Computed values

| crystal | space group | case | method | remark | DOS within ~0.2 eV of EF [states/eV per atom] |
|---|---|---|---|---|---|
| In4CuNi | I422, No. 97 | on the lattice of AgCuIn4 | PBEsol | doubtful: the k-mesh, or the interpolation on it, may be too coarse | 0.498 |